## tetragonal Ta$_4$CoZn (#124)
r2SCAN results
orbital-resolved DOS at E$_F$ for Ta 5d (eV⁻¹ per Ta atom): 0.83
orbital-resolved DOS at E$_F$ for Co 3d (eV⁻¹ per Co atom): 0.68
orbital-resolved DOS at E$_F$ for Zn 3d (eV⁻¹ per Zn atom): 0.031

## K3Cd4F12 (Im-3)
r2SCAN results
orbital-resolved DOS at E$_F$ for Cd 4d (eV⁻¹ per Cd atom): 0.40
orbital-resolved DOS at E$_F$ for F 2p (eV⁻¹ per F atom): 0.39

## La2Mg4RhPt (Amm2)
r2SCAN results
orbital-resolved DOS at E$_F$ for La 5d (eV⁻¹ per La atom): 1.02
orbital-resolved DOS at E$_F$ for La 4f (eV⁻¹ per La atom): 0.11
orbital-resolved DOS at E$_F$ for Rh 4d (eV⁻¹ per Rh atom): 0.34
orbital-resolved DOS at E$_F$ for Pt 5d (eV⁻¹ per Pt atom): 0.14

## monoclinic TaPd$_6$Cu$_3$ (#11)
r2SCAN results
orbital-resolved DOS at E$_F$ for Ta 5d (eV⁻¹ per Ta atom): 0.84
orbital-resolved DOS at E$_F$ for Pd 4d (eV⁻¹ per Pd atom): 0.24
orbital-resolved DOS at E$_F$ for Cu 3d (eV⁻¹ per Cu atom): 0.15

## Ti3Mn (P4/mmm)
r2SCAN results
orbital-resolved DOS at E$_F$ for Ti 3d (eV⁻¹ per Ti atom): 0.76
orbital-resolved DOS at E$_F$ for Mn 3d (eV⁻¹ per Mn atom): 0.45

## tetragonal Zr$_3$Pd$_2$Cu (#123)
r2SCAN results
orbital-resolved DOS at E$_F$ for Zr 4d (eV⁻¹ per Zr atom): 1.48
orbital-resolved DOS at E$_F$ for Pd 4d (eV⁻¹ per Pd atom): 0.38
orbital-resolved DOS at E$_F$ for Cu 3d (eV⁻¹ per Cu atom): 0.23

## LaPtGe (P-6m2)
r2SCAN results
orbital-resolved DOS at E$_F$ for La 5d (eV⁻¹ per La atom): 0.61
orbital-resolved DOS at E$_F$ for La 4f (eV⁻¹ per La atom): 0.10
orbital-resolved DOS at E$_F$ for Pt 5d (eV⁻¹ per Pt atom): 0.37
orbital-resolved DOS at E$_F$ for Ge 4s (eV⁻¹ per Ge atom): 0.024
orbital-resolved DOS at E$_F$ for Ge 4p (eV⁻¹ per Ge atom): 0.82

## rhombohedral Ag$_3$Bi$_3$AlS$_8$ (#166)
r2SCAN results
orbital-resolved DOS at E$_F$ for Ag 4d (eV⁻¹ per Ag atom): 0.23
orbital-resolved DOS at E$_F$ for Bi 6s (eV⁻¹ per Bi atom): 0.14
orbital-resolved DOS at E$_F$ for Bi 6p (eV⁻¹ per Bi atom): 0.044
orbital-resolved DOS at E$_F$ for Al 3p (eV⁻¹ per Al atom): 0.006
orbital-resolved DOS at E$_F$ for S 3p (eV⁻¹ per S atom): 0.38